{"formula": "isolated neutral Ti–Zr atom pair", "case": "classical trajectories on the repulsive branch of the lowest potential curve found, at the stated c.m. energy", "xc": "scalar-relativistic CCSD(T)", "remark": "not checked against measurements; less sure, as one determinant describes the pair poorly", "σMT(E = 100 eV) [Å²]": 3.89, "σMT(E = 300 eV) [Å²]": 2.44, "σMT(E = 1000 eV) [Å²]": 1.31, "σMT(E = 3000 eV) [Å²]": 0.647}
{"formula": "isolated neutral Mg–Tc atom pair", "case": "classical trajectories on the repulsive branch of the lowest potential curve found, at the stated c.m. energy", "xc": "scalar-relativistic r2SCAN", "remark": "not checked against measurements", "σMT(E = 100 eV) [Å²]": 3.61, "σMT(E = 300 eV) [Å²]": 2.09, "σMT(E = 1000 eV) [Å²]": 1.01, "σMT(E = 3000 eV) [Å²]": 0.481}
{"formula": "isolated neutral Cd–Ba atom pair", "case": "classical trajectories on the repulsive branch of the lowest potential curve found, at the stated c.m. energy", "xc": "scalar-relativistic ωB97M-V", "remark": "not checked against measurements", "σMT(E = 100 eV) [Å²]": 5.69, "σMT(E = 300 eV) [Å²]": 3.63, "σMT(E = 1000 eV) [Å²]": 2.08, "σMT(E = 3000 eV) [Å²]": 1.12}
{"formula": "isolated neutral Ge–Ir atom pair", "case": "classical trajectories on the repulsive branch of the lowest potential curve found, at the stated c.m. energy", "xc": "scalar-relativistic PBE0", "remark": "not checked against measurements", "σMT(E = 100 eV) [Å²]": 4.59, "σMT(E = 300 eV) [Å²]": 3.01, "σMT(E = 1000 eV) [Å²]": 1.71, "σMT(E = 3000 eV) [Å²]": 0.959}
{"formula": "isolated neutral F–Cu atom pair", "case": "classical trajectories on the repulsive branch of the lowest potential curve found, at the stated c.m. energy", "xc": "scalar-relativistic PBE0", "remark": "not checked against measurements", "σMT(E = 100 eV) [Å²]": 2.30, "σMT(E = 300 eV) [Å²]": 1.32, "σMT(E = 1000 eV) [Å²]": 0.644, "σMT(E = 3000 eV) [Å²]": 0.298}
{"formula": "isolated neutral Ne–Ge atom pair", "case": "classical trajectories on the repulsive branch of the lowest potential curve found, at the stated c.m. energy", "xc": "scalar-relativistic CCSD(T)", "remark": "not checked against measurements", "σMT(E = 100 eV) [Å²]": 2.71}
{"formula": "isolated neutral Li–Zr atom pair", "case": "classical trajectories on the repulsive branch of the lowest potential curve found, at the stated c.m. energy", "xc": "scalar-relativistic MP2", "remark": "not checked against measurements", "σMT(E = 100 eV) [Å²]": 2.04, "σMT(E = 300 eV) [Å²]": 1.03, "σMT(E = 1000 eV) [Å²]": 0.434, "σMT(E = 3000 eV) [Å²]": 0.160}
{"formula": "isolated neutral Al–Ca atom pair", "case": "classical trajectories on the repulsive branch of the lowest potential curve found, at the stated c.m. energy", "xc": "scalar-relativistic r2SCAN", "remark": "not checked against measurements", "σMT(E = 100 eV) [Å²]": 3.34, "σMT(E = 300 eV) [Å²]": 1.75, "σMT(E = 1000 eV) [Å²]": 0.756, "σMT(E = 3000 eV) [Å²]": 0.325}
{"formula": "isolated neutral He–Al atom pair", "case": "classical trajectories on the repulsive branch of the lowest potential curve found, at the stated c.m. energy", "xc": "scalar-relativistic PBE0", "remark": "not checked against measurements", "σMT(E = 100 eV) [Å²]": 1.11, "σMT(E = 300 eV) [Å²]": 0.450, "σMT(E = 1000 eV) [Å²]": 0.133, "σMT(E = 3000 eV) [Å²]": 0.0380}
{"formula": "isolated neutral Ne–As atom pair", "case": "classical trajectories on the repulsive branch of the lowest potential curve found, at the stated c.m. energy", "xc": "scalar-relativistic ωB97M-V", "remark": "not checked against measurements", "σMT(E = 100 eV) [Å²]": 2.74, "σMT(E = 300 eV) [Å²]": 1.65, "σMT(E = 1000 eV) [Å²]": 0.788, "σMT(E = 3000 eV) [Å²]": 0.357}
{"formula": "isolated neutral Zn–Se atom pair", "case": "classical trajectories on the repulsive branch of the lowest potential curve found, at the stated c.m. energy", "xc": "scalar-relativistic ωB97M-V", "remark": "not checked against measurements", "σMT(E = 100 eV) [Å²]": 3.68, "σMT(E = 300 eV) [Å²]": 2.34, "σMT(E = 1000 eV) [Å²]": 1.33, "σMT(E = 3000 eV) [Å²]": 0.679}
{"formula": "isolated neutral Li–Cd atom pair", "case": "classical trajectories on the repulsive branch of the lowest potential curve found, at the stated c.m. energy", "xc": "scalar-relativistic LDA", "remark": "not checked against measurements", "σMT(E = 100 eV) [Å²]": 2.09, "σMT(E = 300 eV) [Å²]": 1.08, "σMT(E = 1000 eV) [Å²]": 0.463, "σMT(E = 3000 eV) [Å²]": 0.186}